- IrTiGe (P-6m2, #187): DFT (PBEsol) formation energy -0.8 eV/atom
- In2CdO4 (I41/amd, #141), Sn_Cd center, 1 in every 4 substituted: r2SCAN meta-GGA substitution energy 0.8 eV
- Zn3AuPt2Y3 (P-62m, #189), (10-10) slab, 12.6 Å thick film: r2SCAN+SOC density of states within about 0.2 eV of the Fermi level 0.679 states/eV per atom
- Al3NiPtCo (P4/mmm, #123), Au_Pt center, 1 in every 8 substituted: r2SCAN+rVV10 substitution energy 1.5 eV
- Al2CuTi (P1, #1), V_Cu^{0} center, 36 atoms per supercell: HSE12s density of states within about 0.4 eV of the Fermi level 0.542 states/eV per atom
- ScYO3 (R3, #146): r2SCANh computed widest gap near the Fermi level 5.803 eV, computed gap between filled and empty levels 5.803 eV; vs measured: ScYO3 (amorphous): band gap 6.0 eV (film)
- Sn2PbTe3 (Immm, #71), (010) slab, 9.5 Å thick film: SCAN+rVV10 (remark: doubtful: it includes the strain energy of another functional's geometry) surface energy 0.3 J/m2
- Ni2Co5Fe2Si (P4/mmm, #123): DFT (PBEsol) formation energy -0.1 eV/atom
- AgGaS2 (Pmn21), (010) surface, 15.8 Å film: r2SCAN meta-GGA surface energy 0.3 J/m2
- CdSiPAs (Cc, #9), (010) slab, 4.1 Å thick film: DFT (PBEsol) computed smallest direct gap 1.204 eV
- Cu2YLaO4 (P-3m1, #164), (11-20) slab, 5.5 Å thick film: HSE06 hybrid DFT computed band gap 3.1 eV
- Ni2SnS3 (P-3m1, #164): DFT (PBEsol) density 5.614 g/cm³, mean distance to the nearest neighbour 2.305 Å, lattice constant a 6.759 Å, lattice constant c 4.968 Å, mean distance from S to its 3 nearest neighbours 2.247 Å
- Ca3PBr3 (Pm-3m, #221), Cu_Ca center, 16.7% Cu-doped: LDA+U computed widest gap near the Fermi level 1.916 eV, computed gap between filled and empty levels 0.000 eV
- GaMo2C (R3m, #160), (11-20) slab, 7.5 Å thick film: HSE12 work function 3.8 eV
- VW5N6 (P-6m2), neutral W vacancy (site 2 of 3), 48-atom cell, from the pure elements: HSE06 hybrid DFT (remark: doubtful: it includes the strain energy of another functional's geometry) formation energy -3.2 eV
- ZnSc6Se5 (C2/m, #12): r2SCAN meta-GGA lattice constant a 6.704 Å, lattice constant b 11.60 Å, lattice constant c 6.698 Å